Crystal  Symmetry  Case  Functional  Result
tetragonal Heusler SnRh2Fe  -  -  SOGGA  N(E) within ~0.2 eV of E_F 0.805 states/eV per atom; Fermi-surface average of v_F 2.834 10⁵ m/s; spin polarization P close to the Fermi level -62.98 %; largest single-site spin moment (m_max) 3.096 Bohr magnetons
Fe2GdB2  No. 139  (100) slab, film 3.6 angstroms in thickness  DFT (r2SCAN)  N(E) within ~0.2 eV of E_F 0.624 states/eV per atom; spin polarization P close to the Fermi level 14.09 %; largest single-site spin moment (m_max) 7.006 Bohr magnetons
Fe2YbGe2  No. 139  (100) slab, film 5.8 angstroms in thickness  hybrid DFT (HSE06)  N(E) within ~0.2 eV of E_F 0.269 states/eV per atom; spin polarization P close to the Fermi level -4.55 %
NbTi2CN2  No. 107  -  DFT (r2SCAN)  N(E) within ~0.2 eV of E_F 0.314 states/eV per atom
WZr2Ge2  No. 127  -  hybrid DFT (HSE06)  N(E) within ~0.2 eV of E_F 0.228 states/eV per atom
CuCo  No. 129  -  DFT (PBEsol)  N(E) within ~0.2 eV of E_F 0.942 states/eV per atom; spin polarization P close to the Fermi level -67.15 %; VRH shear modulus G 80.38 GPa; isotropic Young's modulus in the Voigt–Reuss–Hill (VRH) scheme 211.4 GPa; C11 256.6 GPa; C12 147.8 GPa
Rh6Sc2B  No. 225  (111) slab, film 13.7 angstroms in thickness  HSEsol  N(E) within ~0.2 eV of E_F 0.580 states/eV per atom
InPd2Ti  No. 194  (10-10) slab, film 11.4 angstroms in thickness  r2SCAN+SOC  N(E) within ~0.2 eV of E_F 0.659 states/eV per atom
InCu5Au6  No. 10  (001) slab, film 13.3 angstroms in thickness  DFT (PBEsol)  N(E) within ~0.2 eV of E_F 0.294 states/eV per atom
Ga5NiPdSr  No. 44  (010) slab, film 10.7 angstroms in thickness  HSE12s  N(E) within ~0.2 eV of E_F 0.385 states/eV per atom
ScAuIn  P63/mmc  (10-10) surface, 16.5 Å film  DFT (r2SCAN)  N(E) within ~0.2 eV of E_F 0.575 states/eV per atom
LaPd2SbP  P4/nmm  (100) surface, 4.5 Å film  DFT (PBEsol)  N(E) within ~0.2 eV of E_F 0.530 states/eV per atom